Calculated properties

CaPt2AuO6 (Cmmm) was studied in r2SCAN, where its real dielectric function ε1(633 nm) equals 8.1 and its ε2 at 633 nm equals 2.7.

Within r2SCAN, tetragonal MgAg2Zn (I-4m2) is found to have a real dielectric function ε1(633 nm) of -17 and an ε2 at 633 nm of 14.

rhombohedral SrYIn4O8 (R3m) was studied in r2SCAN, where its real dielectric function ε1(633 nm) equals 1.2 and its ε2 at 633 nm equals 1.7.

tetragonal BaAu2Bi4 (P42/mnm) was studied in r²SCAN+rVV10, where its real dielectric function ε1(633 nm) equals 0.84 and its ε2 at 633 nm equals 30.

Within r2SCAN, hexagonal ThRu3Si2 (P6/mmm) is found to have a real dielectric function ε1(633 nm) of 7.5 and an ε2 at 633 nm of 15.

Sr3La2N4 (C2/m) was studied in r2SCAN, where its real dielectric function ε1(633 nm) equals 7.6 and its ε2 at 633 nm equals 3.9.

FePt2Ag (R-3m) was studied in r2SCAN, where its real dielectric function ε1(633 nm) equals -12 and its ε2 at 633 nm equals 18.

tetragonal YMg2Pt3 (P4/mmm) was studied in r2SCAN, where its real dielectric function ε1(633 nm) equals -11 and its ε2 at 633 nm equals 14.

Within r2SCAN, tetragonal SrZn2In2 (I4/mmm) is found to have a real dielectric function ε1(633 nm) of -3.0 and an ε2 at 633 nm of 24.

hexagonal Zr4SnC2P (P-6m2) was studied in r2SCAN, where its real dielectric function ε1(633 nm) equals 0.02 and its ε2 at 633 nm equals 21.

Y3ScCu4 (P4/mmm) was studied in r2SCAN, where its real dielectric function ε1(633 nm) equals -2.8 and its ε2 at 633 nm equals 6.2.

tetragonal Th4AmO10 (I4/mmm) was studied in r2SCAN, where its real dielectric function ε1(633 nm) equals 4.7 and its ε2 at 633 nm equals 0.35.

Within r2SCAN, orthorhombic HfTi2Rh5 (Pbam) is found to have a real dielectric function ε1(633 nm) of 6.9 and an ε2 at 633 nm of 31.

tetragonal Ag2HfSn (P4/mmm) was studied in r2SCAN, where its real dielectric function ε1(633 nm) equals 7.3 and its ε2 at 633 nm equals 16.

monoclinic PtAsP (P21/c) was studied in r2SCAN, where its real dielectric function ε1(633 nm) equals 24 and its ε2 at 633 nm equals 20.

Within r2SCAN, orthorhombic Mg3Ga6Al (Immm) is found to have a real dielectric function ε1(633 nm) of -26 and an ε2 at 633 nm of 35.

Within r2SCAN, tetragonal CuMn2GeS4 (I-42m) is found to have a real dielectric function ε1(633 nm) of 4.6 and an ε2 at 633 nm of 6.2.

Within r2SCAN, hexagonal Ti10Al3Sb3 (P-62m) is found to have a real dielectric function ε1(633 nm) of -4.0 and an ε2 at 633 nm of 21.

monoclinic Hf8C4N3 (C2/m) was studied in r2SCAN, where its real dielectric function ε1(633 nm) equals 0.10 and its ε2 at 633 nm equals 15.

tetragonal ScHf4N5 (I4/m) was studied in r2SCAN, where its real dielectric function ε1(633 nm) equals -13 and its ε2 at 633 nm equals 1.4.

Within r2SCAN, TaZnGa2 (I-4m2) is found to have a real dielectric function ε1(633 nm) of 10 and an ε2 at 633 nm of 18.

Within r2SCAN, monoclinic La3Pt4Al7 (C2/m) is found to have a real dielectric function ε1(633 nm) of -7.5 and an ε2 at 633 nm of 19.

Within r2SCAN, BaCu2Al2 (I4/mmm) is found to have a real dielectric function ε1(633 nm) of -6.8 and an ε2 at 633 nm of 20.

Within r2SCAN, orthorhombic BaPdSn4 (Cmcm) is found to have a real dielectric function ε1(633 nm) of -14 and an ε2 at 633 nm of 20.

Within r2SCAN, monoclinic Ta3Nb2In (C2/m) is found to have a real dielectric function ε1(633 nm) of -3.1 and an ε2 at 633 nm of 23.

Within r2SCAN, hexagonal YPt2Cu3 (P6/mmm) is found to have a real dielectric function ε1(633 nm) of -7.4 and an ε2 at 633 nm of 15.

Within r2SCAN, tetragonal Au2NbGa (P4/mmm) is found to have a real dielectric function ε1(633 nm) of -3.2 and an ε2 at 633 nm of 23.

tetragonal LaIr2B2N (I4/mmm) was studied in r2SCAN, where its real dielectric function ε1(633 nm) equals 10 and its ε2 at 633 nm equals 13.

Within r2SCAN, tetragonal Ca3LaZn4 (P4/mmm) is found to have a real dielectric function ε1(633 nm) of -5.8 and an ε2 at 633 nm of 12.

Within r2SCAN, tetragonal NdCuSb2 (P4/nmm) is found to have a real dielectric function ε1(633 nm) of 4.9 and an ε2 at 633 nm of 16.

Within r2SCAN, tetragonal Ta2Co (I4/mcm) is found to have a real dielectric function ε1(633 nm) of -1.5 and an ε2 at 633 nm of 28.

Within r2SCAN, tetragonal Zr2TiPt9 (P4/mmm) is found to have a real dielectric function ε1(633 nm) of 20 and an ε2 at 633 nm of 37.